First-principles data

tetragonal TiSrO3 (I4/mcm, tetragonal), silver on the titanium site (AgTi), charge 0, spin 1/2, about C1 symmetry, nucleus: Ti with 6 O at 1.87 to 2.05 Å, 3.96 Å from the atom with the most spin, mean of 2 alike by hybrid DFT (HSE06) (remark: hardly checked against measurements for such a metal; this charge is never the stable one; some of the distortion may be the host's own) → ⁴⁷Ti Fermi contact term a_iso -11.8 MHz, A_dip(⁴⁷Ti) (A∥ = A_iso + 2A_dip) -2.48 MHz
4H-SiC (P63mc, hexagonal), titanium-oxygen pair (Ti_Si–O_i), 4H polytype, charge +1, spin 1/2, on the quasi-cubic site of Si, about Cs symmetry, nucleus: Ti with 1 O at 1.93 Å and 5 C at 1.97 to 2.83 Å, part of the defect, 2.35 Å from the atom with the most spin by r2SCAN on HSE06 geometries (remark: transition-metal guests' couplings missed their lab check; much of the isotropic part may be the PAW potential's error; the orbital term is left out, and may be large; in a test radical the isotropic part was over 25% off the all-electron value) → ⁴⁷Ti Fermi contact term a_iso 10.5 MHz
anatase (TiO2), nickel on the titanium site (NiTi), charge +2, spin 1, about C2 symmetry, nucleus: Ti with 6 O at 1.81 to 2.16 Å, 2.16 Å from the atom with the most spin, mean of 2 alike by hybrid DFT (HSE06) (remark: hardly checked against measurements for such a metal; a lower, rearranged state exists) → ⁴⁷Ti Fermi contact term a_iso 1.13 MHz, A_dip(⁴⁷Ti) (A∥ = A_iso + 2A_dip) 0.09 MHz
HfSiO4 (I41/amd), Ti on Hf's site next to a vacancy of O, charge -2, spin 1, about Cs symmetry, nucleus: Ti with 6 O at 2.21 to 2.55 Å, part of the defect and with the most spin by hybrid DFT (HSE06) (remark: transition-metal guests' couplings missed their lab check; much of the isotropic part may be the PAW potential's error; the orbital term is left out, and may be large) → ⁴⁷Ti Fermi contact term a_iso 36.8 MHz
B1 MgO, titanium-vacancy pair (TiMg–VMg), charge +2, spin 1, about C2v symmetry, nucleus: Ti with 6 O at 1.88 to 2.10 Å, part of the defect, 4.58 Å from the atom with the most spin by PBEsol on HSE06 geometries (remark: transition-metal guests' couplings missed their lab check; HSE06, which gave the structure, may spread the hole too far) → ⁴⁷Ti Fermi contact term a_iso -0.01 MHz, A_dip(⁴⁷Ti) (A∥ = A_iso + 2A_dip) -0.03 MHz